Relaxed structures from a DFT study of N on Si's site at the Si core of the basal 90° Shockley partial in SiC (P63mc)

They can include metastable forms and reference structures, such as a clean host or a free molecule. Learned potentials proposed many of the starting structures, and made any amorphous part.

The defect in the dipole's cell (C448NSi447, charge -1), relaxed in r2SCAN:
896
Lattice="19.5304 -20.1947 -1.4829 17.7455 20.1947 1.5496 0 0 12.3107" pbc="T T T"
C 7.012 -2.979 -0.085
Si 5.334 -2.253 -0.103
C 19.098 -17.969 -0.024
Si 20.895 -17.343 -0.029
C 15.687 -15.425 -0.005
C 20.979 -15.448 -0.006
Si 17.459 -14.8 -0.001
Si 22.772 -14.823 -0.001
C 17.499 -12.906 0.017
C 22.813 -12.917 0.024
Si 15.735 -12.275 0.019
Si 21.041 -12.28 0.023
Si 26.387 -12.311 0.047
C 10.429 -10.417 0.023
C 15.737 -10.396 0.036
C 21.055 -10.384 0.041
Si 13.964 -9.78 0.035
Si 19.275 -9.754 0.043
C 8.65 -7.952 0.001
Si 10.423 -7.359 0.036
C 31.827 -5.329 0.04
Si 6.937 -4.853 -0.035
Si 28.193 -4.582 0.046
C 33.752 -2.819 0.008
C 28.198 -2.617 0.02
Si 31.988 -2.159 0.003
C 26.4 -10.395 0.053
Si 24.621 -9.738 0.05
C 13.945 -7.901 0.051
C 19.256 -7.859 0.061
C 24.621 -7.822 0.065
C 29.981 -7.838 0.061
Si 15.701 -7.257 0.06
Si 21.03 -7.218 0.065
Si 26.403 -7.165 0.064
C 10.416 -5.509 0.06
C 15.65 -5.374 0.084
C 20.98 -5.332 0.083
C 26.394 -5.243 0.076
Si 12.144 -4.82 0.083
Si 17.401 -4.722 0.087
Si 22.754 -4.673 0.091
C 12.087 -2.935 0.13
C 17.282 -2.832 0.108
C 22.65 -2.803 0.108
Si 15.488 -2.217 0.12
Si 20.822 -2.17 0.103
Si 26.242 -2.067 0.12
C 15.251 -0.333 0.145
C 20.565 -0.296 0.117
Si 18.776 0.321 0.116
Si 24.028 0.344 0.126
Si 10.323 -2.408 0.155
Si 13.428 0.277 0.193
C 25.853 -0.227 0.26
C 9.897 -0.574 0.451
C 8.309 -0.559 1.1
C 4.438 -2.874 1.448
Si 7.892 -2.392 1.44
C 2.926 -0.316 1.418
C 29.643 -0.198 1.368
Si 4.755 0.294 1.368
C 4.933 2.185 1.432
Si 6.774 2.769 1.439
Si 18.237 -17.332 1.518
C 23.652 -15.469 1.534
C 18.324 -15.44 1.535
Si 14.827 -14.779 1.537
Si 20.105 -14.809 1.537
Si 7.769 -7.351 1.534
C 7.782 -5.495 1.519
C 31.012 -2.766 1.548
Si 2.713 -2.213 1.454
Si 34.676 -2.188 1.54
Si 29.221 -2.055 1.524
C 34.881 -0.293 1.514
Si 36.68 0.334 1.515
Si 31.42 0.381 1.465
C 31.587 2.273 1.521
Si 33.356 2.881 1.528
Si 28.162 3.023 1.54
C 6.816 4.677 1.495
C 28.174 4.872 1.548
Si 29.943 5.449 1.548
Si 10.432 10.432 1.547
Si 15.778 10.405 1.548
Si 21.09 10.396 1.547
C 15.803 12.308 1.531
C 21.101 12.284 1.53
Si 17.587 12.93 1.526
Si 22.873 12.887 1.53
Si 12.248 12.966 1.535
C 17.648 14.824 1.508
C 22.91 14.764 1.509
Si 14.108 15.479 1.512
Si 19.437 15.452 1.501
C 19.556 17.35 1.472
Si 17.811 17.996 1.476
C 14.855 -12.895 1.555
C 20.15 -12.909 1.558
C 25.486 -12.943 1.578
Si 13.089 -12.274 1.556
Si 18.381 -12.28 1.56
Si 23.711 -12.288 1.569
C 13.088 -10.407 1.57
C 18.39 -10.391 1.578
C 23.727 -10.383 1.585
Si 11.313 -9.81 1.566
Si 16.615 -9.763 1.579
Si 21.944 -9.746 1.585
Si 27.292 -9.743 1.595
C 11.305 -7.947 1.576
C 16.593 -7.873 1.597
C 21.933 -7.844 1.603
C 27.299 -7.814 1.602
Si 13.058 -7.299 1.592
Si 18.358 -7.237 1.602
Si 23.713 -7.199 1.608
Si 29.085 -7.173 1.595
C 13.024 -5.425 1.619
C 18.303 -5.351 1.623
C 23.676 -5.308 1.628
C 29.103 -5.243 1.587
Si 9.546 -4.918 1.6
Si 14.759 -4.751 1.627
Si 20.066 -4.703 1.624
Si 30.932 -4.666 1.573
Si 25.453 -4.635 1.628
C 19.944 -2.815 1.641
Si 18.136 -2.196 1.645
Si 23.491 -2.144 1.649
Si 21.425 0.334 1.649
C 10.507 2.084 1.646
C 15.933 2.202 1.64
C 21.243 2.231 1.62
C 26.428 2.391 1.627
Si 12.302 2.768 1.643
Si 17.699 2.836 1.621
Si 22.982 2.87 1.6
C 12.234 4.671 1.6
C 17.611 4.727 1.595
C 22.916 4.76 1.581
Si 8.624 5.287 1.56
Si 14.019 5.33 1.596
Si 19.379 5.363 1.583
Si 24.657 5.429 1.581
C 8.634 7.219 1.555
C 13.991 7.237 1.573
C 19.338 7.258 1.567
C 24.641 7.301 1.57
C 29.952 7.32 1.564
Si 12.204 7.861 1.567
Si 17.559 7.878 1.567
Si 22.866 7.888 1.559
Si 28.177 7.918 1.564
C 12.209 9.773 1.551
C 17.552 9.771 1.551
C 22.856 9.764 1.55
Si 26.398 10.378 1.56
C 9.559 -3.088 1.665
C 14.656 -2.859 1.658
C 25.363 -2.74 1.658
Si 12.873 -2.261 1.679
C 17.909 -0.313 1.657
C 23.232 -0.273 1.701
Si 16.105 0.308 1.673
C 12.577 -0.378 1.76
Si 10.706 0.184 1.89
Si 26.621 0.542 1.855
Si 7.491 0.207 2.748
Si 28.819 0.544 2.846
C 5.618 -0.359 2.877
Si 6.937 -4.853 3.043
C 7.012 -2.979 2.992
Si 5.334 -2.253 2.975
C 32.234 -0.266 3.02
Si 2.067 0.323 2.967
Si 34.028 0.347 3.048
C 7.681 2.105 2.968
C 2.234 2.215 2.989
Si 4.05 2.828 2.98
Si 5.926 5.335 3.035
C 20.291 14.809 3.044
Si 22.072 15.423 3.04
Si 16.783 15.464 3.045
C 16.901 17.362 3.023
C 19.093 -17.969 3.056
Si 20.892 -17.344 3.05
C 15.681 -15.428 3.073
C 20.978 -15.449 3.073
Si 17.455 -14.802 3.077
Si 22.771 -14.823 3.077
C 17.497 -12.907 3.096
C 22.813 -12.917 3.103
Si 15.733 -12.278 3.098
Si 21.04 -12.281 3.102
Si 26.387 -12.31 3.124
C 10.428 -10.419 3.101
C 15.737 -10.397 3.114
C 21.054 -10.386 3.121
C 26.399 -10.393 3.131
Si 13.963 -9.782 3.114
Si 19.274 -9.754 3.121
Si 24.62 -9.739 3.13
C 8.65 -7.952 3.079
C 13.945 -7.902 3.13
C 19.255 -7.859 3.139
C 24.619 -7.823 3.147
C 29.977 -7.829 3.133
Si 10.423 -7.358 3.114
Si 15.702 -7.257 3.139
Si 21.028 -7.22 3.144
Si 26.402 -7.17 3.146
C 10.416 -5.509 3.138
C 31.82 -5.323 3.113
Si 28.184 -4.575 3.121
C 33.741 -2.815 3.082
C 28.176 -2.604 3.092
Si 31.97 -2.154 3.075
C 34.2 2.238 3.066
C 23.857 2.272 3.149
C 29.001 2.393 3.061
Si 9.542 2.692 3.138
Si 20.348 2.854 3.147
Si 30.758 2.939 3.063
C 9.525 4.626 3.117
C 14.932 4.71 3.139
C 20.267 4.743 3.126
C 25.539 4.836 3.124
C 30.807 4.814 3.082
Si 11.318 5.295 3.129
Si 16.708 5.353 3.13
Si 22.021 5.389 3.11
Si 27.294 5.465 3.094
C 11.309 7.218 3.108
C 16.67 7.252 3.11
C 21.991 7.275 3.101
C 27.292 7.327 3.102
Si 9.529 7.865 3.095
Si 14.885 7.871 3.108
Si 20.217 7.886 3.102
Si 25.517 7.913 3.105
C 9.537 9.786 3.085
C 14.884 9.77 3.09
C 20.207 9.771 3.089
C 25.511 9.774 3.099
Si 13.107 10.412 3.087
Si 18.438 10.404 3.086
Si 23.737 10.385 3.088
C 13.132 12.322 3.075
C 18.459 12.3 3.068
C 23.741 12.26 3.073
Si 14.924 12.941 3.069
Si 20.236 12.919 3.065
C 14.983 14.837 3.053
C 15.652 -5.373 3.162
C 20.975 -5.332 3.164
C 26.39 -5.252 3.16
Si 12.144 -4.82 3.161
Si 17.403 -4.722 3.166
Si 22.746 -4.681 3.169
C 12.087 -2.935 3.208
C 17.287 -2.831 3.188
C 22.625 -2.795 3.194
Si 10.323 -2.408 3.233
Si 15.49 -2.217 3.199
Si 20.799 -2.177 3.183
Si 26.223 -2.065 3.203
C 15.254 -0.333 3.225
C 20.56 -0.297 3.188
Si 18.764 0.325 3.187
Si 24.035 0.378 3.226
C 13.242 2.17 3.194
C 18.595 2.219 3.164
Si 15.017 2.817 3.174
Si 25.559 2.972 3.157
Si 13.429 0.277 3.272
C 25.834 -0.21 3.363
C 9.897 -0.574 3.528
C 8.309 -0.559 4.177
C 29.594 -0.198 4.437
Si 4.756 0.294 4.446
C 4.438 -2.875 4.526
Si 7.892 -2.392 4.518
Si 2.714 -2.213 4.531
C 2.928 -0.317 4.495
Si 31.383 0.381 4.539
C 4.933 2.185 4.51
Si 6.774 2.769 4.516
C 18 19.893 4.537
Si 18.229 -17.335 4.597
C 23.652 -15.469 4.612
C 18.319 -15.442 4.613
Si 14.82 -14.785 4.615
Si 20.102 -14.81 4.616
C 14.852 -12.9 4.633
C 20.148 -12.91 4.637
Si 13.086 -12.281 4.635
Si 18.379 -12.28 4.639
Si 23.711 -12.289 4.647
C 13.087 -10.412 4.649
Si 11.313 -9.811 4.644
Si 7.769 -7.352 4.612
C 7.782 -5.495 4.597
Si 30.927 -4.664 4.648
C 31 -2.765 4.621
Si 34.668 -2.187 4.616
Si 29.204 -2.057 4.599
C 34.861 -0.292 4.596
Si 36.67 0.334 4.595
C 31.574 2.269 4.597
Si 33.346 2.878 4.605
Si 28.153 3.012 4.616
C 6.816 4.677 4.572
C 28.172 4.863 4.625
Si 8.624 5.287 4.638
Si 29.94 5.444 4.625
C 8.634 7.218 4.632
C 19.336 7.264 4.645
C 24.639 7.308 4.646
C 29.951 7.315 4.641
Si 12.203 7.862 4.644
Si 17.557 7.88 4.645
Si 22.865 7.9 4.639
Si 28.177 7.916 4.643
C 12.207 9.774 4.628
C 17.55 9.772 4.629
C 22.856 9.772 4.629
Si 10.43 10.436 4.623
Si 15.777 10.406 4.626
Si 21.088 10.399 4.625
Si 26.398 10.379 4.638
C 15.804 12.308 4.609
C 21.101 12.286 4.608
Si 17.587 12.932 4.605
Si 22.873 12.887 4.608
Si 12.246 12.97 4.61
C 17.648 14.825 4.586
C 22.911 14.764 4.587
Si 14.103 15.482 4.587
Si 19.437 15.453 4.579
C 19.556 17.351 4.55
Si 17.812 17.996 4.556
C 25.486 -12.943 4.655
C 18.39 -10.391 4.657
C 23.726 -10.383 4.664
Si 16.615 -9.764 4.658
Si 21.945 -9.744 4.664
Si 27.292 -9.742 4.674
C 11.305 -7.948 4.653
C 16.594 -7.873 4.676
C 21.934 -7.84 4.681
C 27.299 -7.814 4.683
Si 13.058 -7.299 4.67
Si 18.36 -7.234 4.681
Si 23.711 -7.191 4.689
Si 29.084 -7.172 4.671
C 13.024 -5.425 4.696
C 18.306 -5.347 4.702
C 23.67 -5.29 4.712
C 29.099 -5.24 4.66
Si 9.546 -4.918 4.678
Si 14.759 -4.751 4.705
Si 20.068 -4.698 4.709
Si 25.451 -4.632 4.709
C 9.559 -3.088 4.743
C 14.656 -2.859 4.735
C 19.951 -2.806 4.733
C 25.351 -2.737 4.739
Si 18.138 -2.194 4.729
Si 23.485 -2.133 4.732
C 17.924 -0.31 4.74
C 23.169 -0.268 4.715
Si 21.392 0.351 4.723
C 10.507 2.084 4.724
C 15.933 2.203 4.718
C 21.23 2.244 4.691
C 26.414 2.399 4.704
Si 12.303 2.768 4.721
Si 17.696 2.838 4.701
Si 22.964 2.903 4.661
C 12.234 4.671 4.677
C 17.609 4.729 4.673
C 22.906 4.784 4.651
Si 14.019 5.33 4.673
Si 19.373 5.37 4.662
Si 24.654 5.438 4.655
C 13.991 7.238 4.65
Si 12.872 -2.261 4.756
C 12.577 -0.378 4.838
Si 16.11 0.31 4.754
Si 10.706 0.185 4.967
Si 26.576 0.555 4.97
Si 7.491 0.207 5.825
Si 28.757 0.53 5.93
C 5.618 -0.359 5.955
Si 2.068 0.322 6.043
C 7.682 2.105 6.045
C 19.093 -17.971 6.13
Si 20.892 -17.344 6.126
C 20.978 -15.45 6.149
Si 6.937 -4.853 6.121
C 7.012 -2.979 6.07
Si 5.334 -2.253 6.052
Si 31.961 -2.157 6.149
C 32.18 -0.265 6.11
Si 34 0.346 6.132
C 2.234 2.214 6.066
C 34.185 2.236 6.146
C 28.988 2.373 6.135
Si 4.05 2.828 6.058
Si 30.742 2.929 6.14
Si 5.926 5.335 6.113
C 13.132 12.324 6.149
C 18.459 12.301 6.146
Si 14.923 12.943 6.145
Si 20.236 12.919 6.143
C 14.981 14.839 6.128
C 20.292 14.809 6.122
Si 22.072 15.423 6.117
Si 16.781 15.465 6.121
C 16.896 17.364 6.099
C 15.673 -15.434 6.152
Si 17.45 -14.805 6.155
Si 22.771 -14.823 6.154
C 17.494 -12.91 6.174
C 22.812 -12.917 6.18
Si 15.729 -12.282 6.176
Si 21.04 -12.28 6.18
Si 26.387 -12.311 6.202
C 10.429 -10.421 6.179
C 15.736 -10.4 6.192
C 21.055 -10.383 6.199
C 26.399 -10.394 6.208
Si 13.963 -9.782 6.191
Si 19.277 -9.751 6.199
Si 24.62 -9.737 6.207
C 8.65 -7.953 6.158
C 13.945 -7.902 6.207
C 19.261 -7.852 6.217
C 24.62 -7.819 6.223
C 29.98 -7.837 6.205
Si 10.423 -7.359 6.192
Si 15.702 -7.257 6.217
Si 21.035 -7.209 6.223
Si 26.402 -7.165 6.227
C 10.416 -5.509 6.216
C 15.651 -5.373 6.24
C 20.989 -5.313 6.245
C 31.821 -5.323 6.186
C 26.387 -5.241 6.243
Si 12.143 -4.82 6.239
Si 17.401 -4.721 6.245
Si 28.182 -4.579 6.198
C 33.735 -2.811 6.157
C 28.168 -2.608 6.17
Si 23.941 0.414 6.227
C 18.594 2.222 6.243
C 23.83 2.302 6.184
Si 9.543 2.692 6.215
Si 20.34 2.865 6.228
Si 25.542 2.986 6.227
C 9.525 4.626 6.194
C 14.932 4.71 6.218
C 20.265 4.751 6.203
C 25.533 4.844 6.2
C 30.8 4.805 6.16
Si 11.318 5.295 6.207
Si 16.708 5.353 6.21
Si 22.016 5.403 6.186
Si 27.295 5.451 6.176
C 11.309 7.218 6.185
C 16.67 7.253 6.188
C 21.989 7.284 6.179
C 27.294 7.317 6.181
Si 9.529 7.865 6.171
Si 14.884 7.871 6.186
Si 20.215 7.889 6.182
Si 25.519 7.911 6.183
C 9.536 9.786 6.161
C 14.883 9.771 6.168
C 20.206 9.773 6.168
C 25.512 9.773 6.178
Si 13.107 10.413 6.164
Si 18.438 10.405 6.164
Si 23.738 10.385 6.168
C 23.741 12.26 6.152
Si 22.761 -4.643 6.267
C 12.086 -2.935 6.285
C 17.283 -2.83 6.266
C 22.659 -2.727 6.311
Si 10.323 -2.408 6.31
Si 15.488 -2.217 6.276
Si 20.812 -2.158 6.28
Si 26.203 -2.047 6.281
C 15.255 -0.332 6.302
C 20.59 -0.28 6.291
Si 13.429 0.278 6.349
Si 18.776 0.33 6.279
C 13.242 2.17 6.272
Si 15.018 2.817 6.253
C 25.706 -0.214 6.41
C 9.897 -0.574 6.606
C 8.309 -0.559 7.255
Si 4.756 0.294 7.523
C 4.438 -2.875 7.603
Si 7.892 -2.392 7.596
Si 2.713 -2.213 7.608
C 2.928 -0.317 7.572
C 29.452 -0.201 7.569
Si 31.321 0.381 7.637
C 4.934 2.185 7.587
Si 6.774 2.769 7.594
C 6.816 4.677 7.65
C 19.555 17.35 7.627
Si 17.81 17.996 7.632
C 18.001 19.892 7.611
Si 18.232 -17.335 7.671
C 23.652 -15.469 7.689
C 18.32 -15.443 7.689
Si 14.811 -14.795 7.694
Si 20.103 -14.81 7.692
C 14.847 -12.907 7.71
C 20.149 -12.91 7.714
C 25.486 -12.943 7.733
Si 13.084 -12.281 7.71
Si 18.38 -12.28 7.715
Si 23.711 -12.288 7.724
C 13.087 -10.412 7.724
C 18.391 -10.39 7.733
C 23.727 -10.382 7.741
Si 11.313 -9.811 7.72
Si 16.615 -9.763 7.733
Si 21.947 -9.74 7.741
C 11.305 -7.948 7.731
Si 7.769 -7.352 7.69
Si 13.058 -7.299 7.747
Si 29.089 -7.185 7.741
C 7.782 -5.495 7.674
C 29.112 -5.267 7.725
Si 30.931 -4.671 7.722
C 31.008 -2.766 7.693
Si 34.668 -2.188 7.691
Si 29.208 -2.092 7.68
C 34.867 -0.294 7.662
Si 36.672 0.333 7.666
C 31.548 2.262 7.681
Si 22.955 2.93 7.706
Si 28.135 2.947 7.702
Si 33.331 2.871 7.687
C 22.905 4.798 7.722
C 28.163 4.821 7.708
Si 8.624 5.287 7.715
Si 19.376 5.368 7.745
Si 24.652 5.441 7.733
Si 29.928 5.425 7.705
C 8.634 7.219 7.71
C 13.991 7.238 7.728
C 19.337 7.263 7.725
C 24.64 7.308 7.725
C 29.946 7.302 7.72
Si 12.204 7.861 7.722
Si 17.558 7.88 7.724
Si 22.864 7.895 7.722
Si 28.176 7.914 7.72
C 12.208 9.773 7.705
C 17.551 9.772 7.707
C 22.856 9.768 7.71
Si 10.432 10.433 7.698
Si 15.777 10.406 7.704
Si 21.089 10.398 7.704
Si 26.398 10.377 7.717
C 15.803 12.308 7.686
C 21.101 12.285 7.686
Si 17.586 12.932 7.682
Si 22.874 12.887 7.687
Si 12.246 12.969 7.685
C 17.647 14.825 7.663
C 22.911 14.764 7.665
Si 14.102 15.483 7.663
Si 19.437 15.453 7.656
Si 27.292 -9.745 7.75
C 16.595 -7.873 7.752
C 21.94 -7.833 7.758
C 27.302 -7.82 7.757
Si 18.36 -7.233 7.759
Si 23.719 -7.182 7.765
C 13.023 -5.425 7.773
C 18.305 -5.347 7.779
C 23.69 -5.276 7.79
Si 9.546 -4.919 7.756
Si 14.758 -4.751 7.783
Si 20.066 -4.695 7.786
Si 25.472 -4.603 7.806
C 9.559 -3.088 7.82
C 14.655 -2.859 7.813
C 19.943 -2.807 7.805
Si 12.872 -2.261 7.834
Si 18.136 -2.193 7.806
C 17.921 -0.309 7.818
Si 16.11 0.31 7.831
Si 21.423 0.391 7.847
C 10.507 2.084 7.802
C 15.934 2.204 7.797
C 21.225 2.269 7.77
C 26.398 2.369 7.771
Si 12.303 2.768 7.798
Si 17.699 2.839 7.784
C 12.234 4.671 7.755
C 17.61 4.729 7.753
Si 14.019 5.33 7.752
C 25.419 -2.673 7.868
Si 23.534 -2.039 7.884
C 12.577 -0.378 7.915
C 23.245 -0.101 7.86
Si 10.706 0.185 8.045
Si 25.896 0.61 8.079
N 24.227 0.786 8.629
Si 7.491 0.207 8.903
C 5.618 -0.359 9.033
C 7.012 -2.979 9.148
Si 5.334 -2.253 9.13
Si 2.068 0.322 9.119
C 7.682 2.105 9.123
C 2.235 2.214 9.142
C 23.876 2.18 9.146
Si 4.05 2.828 9.135
C 19.096 -17.97 9.206
Si 20.894 -17.344 9.203
C 15.681 -15.429 9.228
C 20.979 -15.449 9.226
Si 17.454 -14.802 9.23
Si 22.772 -14.823 9.232
C 17.496 -12.908 9.249
Si 15.732 -12.279 9.25
C 8.65 -7.953 9.235
Si 6.937 -4.853 9.198
C 33.741 -2.815 9.235
Si 31.97 -2.161 9.228
C 32.211 -0.27 9.163
Si 34.016 0.344 9.194
Si 28.722 0.412 9.176
C 34.191 2.234 9.218
C 28.94 2.299 9.242
Si 30.714 2.897 9.23
C 30.784 4.783 9.242
Si 5.926 5.335 9.19
Si 27.295 5.453 9.247
Si 9.529 7.864 9.249
C 9.538 9.785 9.238
C 14.883 9.77 9.246
C 20.208 9.768 9.246
Si 13.107 10.412 9.241
Si 18.439 10.403 9.242
Si 23.738 10.384 9.247
C 13.131 12.323 9.226
C 18.46 12.3 9.224
C 23.741 12.259 9.23
Si 14.923 12.942 9.222
Si 20.236 12.918 9.221
C 14.98 14.839 9.204
C 20.291 14.808 9.2
Si 22.072 15.422 9.195
Si 16.781 15.465 9.198
C 16.896 17.363 9.175
C 22.813 -12.917 9.257
Si 21.041 -12.279 9.256
Si 26.387 -12.311 9.279
C 10.428 -10.42 9.255
C 15.736 -10.398 9.267
C 21.056 -10.382 9.274
C 26.4 -10.394 9.286
Si 13.963 -9.782 9.266
Si 19.276 -9.751 9.276
Si 24.621 -9.737 9.284
C 13.945 -7.902 9.284
C 19.26 -7.854 9.294
C 24.624 -7.82 9.298
C 29.979 -7.836 9.287
Si 10.423 -7.359 9.269
Si 15.702 -7.257 9.293
Si 21.034 -7.211 9.3
Si 26.408 -7.171 9.301
C 10.415 -5.509 9.293
C 15.651 -5.374 9.317
C 20.985 -5.321 9.319
C 26.412 -5.255 9.315
C 31.822 -5.327 9.264
Si 12.143 -4.82 9.316
Si 17.401 -4.721 9.322
Si 22.757 -4.649 9.33
Si 28.232 -4.632 9.281
C 17.283 -2.831 9.342
C 28.294 -2.732 9.26
Si 20.811 -2.161 9.344
C 13.242 2.17 9.35
C 18.599 2.22 9.324
Si 9.542 2.692 9.293
Si 15.018 2.817 9.332
Si 20.353 2.856 9.321
Si 25.557 2.993 9.308
C 9.525 4.626 9.272
C 14.932 4.71 9.296
C 20.269 4.744 9.288
C 25.532 4.84 9.278
Si 11.318 5.295 9.285
Si 16.708 5.353 9.289
Si 22.029 5.373 9.278
C 11.309 7.218 9.263
C 16.67 7.252 9.266
C 21.994 7.265 9.264
C 27.292 7.317 9.255
Si 14.885 7.871 9.264
Si 20.219 7.881 9.262
Si 25.517 7.907 9.263
C 25.512 9.77 9.257
C 12.086 -2.935 9.363
C 22.639 -2.763 9.354
Si 10.323 -2.408 9.388
Si 15.488 -2.217 9.354
Si 26.485 -2.068 9.363
C 15.254 -0.333 9.379
C 20.573 -0.289 9.357
C 26.903 -0.198 9.416
Si 13.429 0.278 9.427
Si 18.779 0.326 9.358
C 9.896 -0.575 9.683
C 8.309 -0.559 10.333
C 2.928 -0.317 10.649
C 29.661 -0.235 10.649
Si 4.756 0.294 10.6
Si 18.238 -17.332 10.749
C 4.438 -2.874 10.681
Si 7.892 -2.392 10.673
Si 2.713 -2.213 10.686
C 34.873 -0.294 10.736
Si 36.676 0.333 10.742
Si 31.416 0.369 10.715
C 4.933 2.185 10.665
Si 6.774 2.769 10.672
C 6.816 4.677 10.727
C 17.647 14.824 10.74
C 22.911 14.764 10.742
Si 14.104 15.481 10.741
Si 19.437 15.452 10.734
C 19.555 17.35 10.704
Si 17.811 17.995 10.708
C 18.002 19.892 10.685
C 23.653 -15.469 10.766
C 18.323 -15.44 10.766
Si 14.83 -14.775 10.771
Si 20.105 -14.808 10.769
C 14.857 -12.893 10.788
C 20.15 -12.909 10.79
C 25.486 -12.943 10.811
Si 13.089 -12.276 10.788
Si 18.381 -12.279 10.792
Si 23.711 -12.288 10.802
C 13.088 -10.408 10.802
C 18.39 -10.39 10.81
C 23.728 -10.383 10.818
Si 11.313 -9.81 10.798
Si 16.615 -9.763 10.81
Si 21.947 -9.741 10.818
Si 27.293 -9.745 10.829
C 11.305 -7.947 10.808
C 16.594 -7.873 10.829
C 21.939 -7.837 10.835
C 27.303 -7.82 10.837
Si 7.769 -7.351 10.767
Si 13.058 -7.299 10.825
Si 18.36 -7.235 10.835
Si 23.72 -7.184 10.839
Si 29.091 -7.187 10.833
C 7.782 -5.495 10.752
C 29.119 -5.271 10.83
Si 9.546 -4.918 10.833
Si 30.943 -4.68 10.81
Si 25.473 -4.598 10.847
C 31.039 -2.785 10.79
C 25.426 -2.678 10.85
Si 34.672 -2.189 10.769
Si 29.26 -2.096 10.779
C 21.24 2.214 10.848
C 31.575 2.262 10.756
Si 23.007 2.741 10.796
Si 33.346 2.876 10.76
Si 28.144 3.007 10.787
C 12.234 4.671 10.833
C 17.61 4.727 10.831
C 22.935 4.695 10.786
C 28.168 4.859 10.782
Si 8.624 5.287 10.793
Si 14.019 5.33 10.829
Si 19.377 5.364 10.822
Si 24.652 5.417 10.818
Si 29.937 5.44 10.784
C 8.634 7.219 10.787
C 13.991 7.238 10.806
C 19.336 7.258 10.803
C 24.638 7.294 10.803
C 29.95 7.312 10.797
Si 12.204 7.861 10.8
Si 17.558 7.878 10.802
Si 22.868 7.89 10.798
Si 28.176 7.914 10.796
C 12.209 9.773 10.783
C 17.551 9.771 10.784
C 22.857 9.765 10.787
Si 10.432 10.433 10.777
Si 15.778 10.405 10.781
Si 21.09 10.395 10.781
Si 26.398 10.377 10.795
C 15.803 12.308 10.763
C 21.102 12.283 10.763
Si 17.587 12.93 10.76
Si 22.873 12.886 10.764
Si 12.246 12.967 10.763
C 13.023 -5.425 10.851
C 18.304 -5.349 10.856
C 23.69 -5.283 10.856
Si 14.758 -4.751 10.86
Si 20.067 -4.698 10.86
C 9.559 -3.088 10.898
C 14.655 -2.859 10.89
C 19.945 -2.81 10.877
Si 12.872 -2.261 10.911
Si 18.138 -2.195 10.882
Si 23.515 -2.051 10.874
C 17.916 -0.313 10.893
Si 16.109 0.309 10.908
Si 21.489 0.314 10.888
C 10.507 2.084 10.879
C 15.934 2.202 10.874
C 26.402 2.387 10.864
Si 12.302 2.768 10.876
Si 17.7 2.836 10.86
C 12.576 -0.378 10.993
C 23.198 -0.284 10.995
Si 10.706 0.185 11.122
Si 26.711 0.566 11.137
Si 7.491 0.207 11.981
C 5.617 -0.359 12.111
Si 28.86 0.562 12.129
Si 2.068 0.323 12.198
C 7.681 2.105 12.201
C 2.235 2.215 12.22
Si 4.05 2.828 12.212
C 32.256 -0.272 12.254
Si 34.039 0.345 12.28
C 34.201 2.237 12.296
C 29.022 2.415 12.305
Si 30.768 2.95 12.302
C 9.524 4.626 12.35
C 30.813 4.821 12.317
Si 5.926 5.335 12.268
Si 22.038 5.347 12.334
Si 27.291 5.461 12.328
C 11.309 7.218 12.341
C 21.999 7.249 12.33
C 16.669 7.252 12.344
C 27.292 7.324 12.334
Si 9.53 7.864 12.327
Si 14.884 7.87 12.341
Si 20.223 7.875 12.336
Si 25.516 7.907 12.338
C 9.538 9.785 12.318
C 14.884 9.77 12.323
C 20.21 9.764 12.323
C 25.511 9.771 12.333
Si 13.107 10.412 12.319
Si 18.441 10.401 12.32
Si 23.738 10.384 12.323
C 13.131 12.323 12.306
C 18.46 12.298 12.301
C 23.741 12.259 12.307
Si 14.923 12.941 12.3
Si 20.236 12.918 12.298
C 14.981 14.837 12.283
C 20.291 14.808 12.277
Si 22.072 15.423 12.272
Si 16.782 15.464 12.276
C 16.899 17.362 12.253
C 13.241 2.17 12.427
C 18.602 2.216 12.4
C 23.864 2.246 12.394
Si 9.542 2.692 12.371
Si 15.017 2.817 12.408
Si 20.362 2.839 12.38
Si 25.549 2.962 12.4
C 14.932 4.709 12.373
C 20.274 4.732 12.359
C 25.539 4.829 12.359
Si 11.318 5.295 12.362
Si 16.708 5.352 12.365
C 18.002 19.892 13.764
